DFT results

Calculations on the band of the antisymmetric N-C stretch of CH3 bonded to N (mixed with the rock of CH3 bonded to N; 2 modes per cell) at the reacting site after the step O-SiMe3* + Sn(NMe2)4 → O-Sn(NMe2)3* + SiMe3(NMe2) (earlier: SiMe3(NMe2) binds at O-H and loses NMe2 as HNMe2) on hydroxylated α-cristobalite SiO2(101) (single silanols, 4.9 OH/nm²) (1.6 nm² cell) with r2SCAN+rVV10 (remark: the product may have lower forms) yield a ⟨d⟩ of the stretching bonds of 1.458 Å, a bond-parallel Cartesian force constant k∥ between the two bonded atoms of 20.2 eV/Å² and a proportion of the band due to the named motion of 66 %.